Computed values

r²SCAN+rVV10 run on clean (110) surface of molybdenum, band of the up-and-down vibration of H bonded to three Mo (mixed with the in-plane vibration of H bonded to three Mo; one mode per cell) at the reacting site before the step F* + H* → HF (earlier: HF dissociates at a bond to H), computational cell 1.1 nm² in area (remark: not checked against measurements) finished: IR intensity per cell with the field normal to the surface = 0.7 km/mol
rev-vdW-DF2 run on alpha-cristobalite SiO2 (101) surface carrying 4.9 × 10¹⁴ single silanols/cm², band of the bend of OH bonded to Si (mixed with the Si-O stretch of OH bonded to Si; motion of the slab's own bonds; 5 modes per cell) at the reacting site after the step Hf-O-H* + ZrCl4 → Hf-O-ZrCl3* + HCl (earlier: HfCl4 binds at O-H and loses Cl as HCl, then H2O replaces the grafted group's Cl with OH, releasing HCl (three times)), computational cell 1.6 nm² in area (remark: not checked against measurements; the product may have lower forms) finished: IR intensity per cell with the field normal to the surface = 320 km/mol
GGA-PBEsol run on hydroxylated monoclinic HfO2(-111), with 2.3 terminal OH and 2.3 bridging OH per nm², band of the torsion of OH bonded to Hf (mixed with the Hf-O stretch of OH bonded to Hf; one mode per cell) at the reacting site before the step O-H* + InMe3 → O-InMe2* + CH4, 1.3 nm² cell (remark: not checked against measurements) finished: IR intensity per cell with the field normal to the surface = 39 km/mol
rev-vdW-DF2 run on Si(100)-(2×1) with the dangling bond of each dimer atom saturated by H, band of the rock of CH3 bonded to O (4 modes per cell) at the reacting site after the step Si-H* + Si(nPr)(OMe)3 → Si-Si(nPr)(OMe)2* + MeOH, computational cell 1.2 nm² in area (remark: not checked against measurements; the product may have lower forms) finished: IR intensity per cell with the field normal to the surface = 1.2 km/mol
r²SCAN+rVV10 run on β-Si3N4(0001) with 6.0 NH2 and 6.0 NH per nm², band of the Si-N stretch of NH2 bonded to Si (mixed with the bend of NH bonded to two Si; motion of the slab's own bonds; 2 modes per cell) at the reacting site after the step N-HfCl3* + NH3 → N-HfCl2(NH2)* + HCl (earlier: HfCl4 binds at N-H and loses Cl as HCl), 1.5 nm² cell (remark: not checked against measurements; the product may have lower forms) finished: IR intensity per cell with the field normal to the surface = 7.4 km/mol
rev-vdW-DF2 run on hydroxylated (0001) surface of α-Al2O3 at a bridging OH coverage of 15.3 nm⁻², band of the O-H stretch of hydrogen-bonded OH bonded to two Al and Ru (one mode per cell) at the reacting site after the step Ru(dmbd)(CO)3 → Ru(dmbd)(CO)2* + CO (dmbd = 2,3-dimethylbutadiene), computational cell 1.4 nm² in area (remark: not checked against measurements; the product may have lower forms) finished: IR intensity per cell with the field normal to the surface = 22 km/mol
r²SCAN+rVV10 run on clean (0001) surface of ruthenium, band of the rock of CH3 bonded to Ru and Si (mixed with the rock of CH3 bonded to Si; the highest in wavenumber of 3 such; one mode per cell) at the reacting site before the step SiMe3* → SiMe2* + Me* (earlier: SiMe3(NMe2) dissociates at its bond to NMe2), computational cell 1.0 nm² in area (remark: not checked against measurements) finished: IR intensity per cell with the field normal to the surface = 34 km/mol